Compound  Space group  System  Theory  Lowest optical phonon at the zone centre (negative if imaginary) [cm⁻¹]
chalcopyrite magnesium silicon arsenide  I-42d  +3% equibiaxial strain in (001), other strain components zero  hybrid DFT (HSE06)  91.37